DFT results

AMSET (r2SCAN's bands fitted to HSE06's, with spin-orbit coupling) run on orthorhombic HgBaGeSe4 (Ama2) finished: μ_p at 300 K from AMSET = 9 cm²/Vs, AMSET thermopower at 300 K for 10¹⁹ cm⁻³ hole doping = 299 uV/K, hole drift mobility along the second-best axis at T = 300 K from AMSET = 7 cm²/Vs, polar optical phonon scattering rate of holes in the pure crystal at 300 K = 237.5 per ps, ratio of POP to total scattering rate for holes in the pristine crystal at T = 300 K = 99 %, electrical conductivity σ computed with AMSET for 10¹⁹ cm⁻³ hole doping at 300 K = 36 S/cm
r2SCAN+rVV10 run on TlAuS2 (I-42d), (100) surface finished: surface energy γ = 0.22 J/m2
r2SCAN+rVV10 run on tetragonal Tm3S4 (I4/mmm), (001) facet finished: surface energy γ = 0.91 J/m2
r2SCAN meta-GGA run on orthorhombic KCs4GeAs3 (Pnma), temperature: 300 finished: lattice contribution to the thermal conductivity at 300 K, maximized over direction (Boltzmann equation, r2SCAN functional) = 0.28 W m-1 K-1, average lattice thermal conductivity κ_L at 300 K without isotope scattering (Boltzmann transport equation, r2SCAN) = 0.26 W m-1 K-1, four-phonon contribution to the total scattering rate of heat-carrying phonons at 300 K (BTE, r2SCAN) = 16.7 %, Λ_50 at 300 K (phonon BTE, r2SCAN) = 6.9 nm, r2SCAN-BTE κ_l ∥ a at 300 K = 0.28 W m-1 K-1, κ_L along b at 300 K (r2SCAN, phonon BTE) = 0.28 W m-1 K-1
HSE06 hybrid DFT run on palladinite (palladium monoxide) finished: calculated energy band gap = 0.97 eV [experimental value: band gap = 1.0 eV]
r2SCAN meta-GGA run on orthorhombic Al4La2Sr6O15 (Cmc2_1), (110) facet finished: surface energy γ = 1.10 J/m2
HSE06 hybrid DFT run on tetragonal AlHg2AgTe4 (I-42m) finished: calculated energy band gap = 0.92 eV
r2SCAN meta-GGA run on orthorhombic VCu2LiO4 (Pmn2_1), (120) facet finished: surface energy γ = 0.48 J/m2
r2SCAN meta-GGA run on hexagonal Au2Ag3K (P6/mmm), (30-31) facet finished: electron work function = 3.60 eV
r2SCAN meta-GGA run on YS2 (C2/m) finished: formation enthalpy = -2.01 eV atom⁻¹
r2SCANh run on chalcopyrite zinc germanium diarsenide (I-42d) finished: net magnetization = 0.00 Bohr magnetons per atom
evGW0 from r2SCAN run on orthorhombic MgCaBaTe3 (Pnma) finished: minimum direct band gap (evGW0) = 3.23 eV